Computed values

Calculations on wurtzite AlN (space group P63mc) with PBEsol yield a cell length a of 3.114 angstrom, a c-axis lattice parameter of 4.984 angstrom, a volumetric mass density of 3.253 g/cm3, a mean NN distance of 1.891 angstrom and a minimum nearest-neighbour distance of 1.891 angstrom. Experiment gives it a = 3.112 Å (wurtzite, 300 K) and a density of 3.3 g/cm³ (ceramic, AlN > 97%).

Calculations on a (010)-oriented surface of lautite (CuAsS) (3.8 Å thick layer) with revPBE+D3(BJ) yield an ionization potential (IP) of 5.01 eV.

Calculations on the (110) surface of CaB6 (space group Pm-3m) (8.8 Å film) with HSE06 yield a work function Φ of 5.07 eV. In the lab, CaB6 (Pm-3m) shows a work function of 2.9 eV (thermionic).

With SevenNet-0 (machine-learned potential), we obtain for a neutral In vacancy in chalcopyrite AgInS2 (space group I-42d) (32-atom cell, from the pure elements) an E_f of 3.88 eV.

Calculations on a neutral Zn monovacancy (VZn) in ZnCaF4 (space group #15) (24-atom simulation cell) with r2SCAN yield an average outward displacement of the defect's nearest neighbors of 0.447 angstrom and a greatest distance moved by any host atom of 0.833 angstrom.

With rVV10, we obtain for AuP2I (space group #51) a near-Fermi-level density of states (DOS, window half-width ≈ 0.4 eV) of 0.511 states/eV per atom.

Calculations on Zn substituting for Li in Na2LiSbO4 (space group P-6m2) (under -1% of biaxial strain in the (0001) plane (on the ordered crystal's own axes), 1 in 4) with PET-MAD-S 1.6+D3(BJ) (machine-learned potential) yield a substitutional energy of -0.66 eV.

Calculations on a neutral Sn vacancy in SnBi (space group Imm2) (under +2.4% of biaxial strain in the (100) plane, 32-atom cell) with PBEsol yield an average outward displacement of the defect's nearest neighbors of -0.096 angstrom and a greatest distance moved by any host atom of 0.307 angstrom.

Calculations on the SnBa (100) surface (space group #63) (8.1 Å thick layer) with PBE yield a near-Fermi-level density of states (DOS, window half-width ≈ 0.2 eV) of 1.131 states/eV per atom.

With PBEsol, we obtain for the PbCdSc4 (11-20) surface (space group #187) (10.0 Å thick layer) a work function Φ of 3.76 eV.

With r2SCAN, we obtain for N replacing O (NO) (next to 1 Ge and 2 Si) in ordered Ge0.5Si0.5O2 (space group #65) (6.25% N doping, +2% biaxial strain in the (001) plane ({001} in the parent tetragonal cell)) a total spin magnetic moment of the cell of 1 Bohr magnetons and a largest local magnetic moment (spin contribution) of 0.617 Bohr magnetons.

With LDA, we obtain for the iron monoboride (001) surface (space group #63) (4.4 Å thick layer) (remark: doubtful: it includes the strain energy of another functional's geometry) a γ_surf of 3.74 J/m^2.

Calculations on a (110)-oriented surface of tetrataenite (FeNi) (7.1 Å thick layer) with PBEsol yield a net spin moment of 1.74 μB/atom.

With PBE, we obtain for neutral C in an interstitial position (C_i) in triiron nitride (space group #182) (24-atom supercell, Fe-rich conditions) an E_f of 0.39 eV.

With LDA, we obtain for the NiCoGeSi (010) surface (space group #26) (5.8 Å thick layer) a near-Fermi-level density of states (DOS, window half-width ≈ 0.2 eV) of 0.506 states/eV per atom.

Calculations on In2NP (space group #156) with PBE yield a cell length a of 3.876 angstrom, a c-axis lattice parameter of 6.453 angstrom, a volumetric mass density of 5.433 g/cm3, a mean NN distance of 2.296 angstrom and a minimum nearest-neighbour distance of 2.191 angstrom.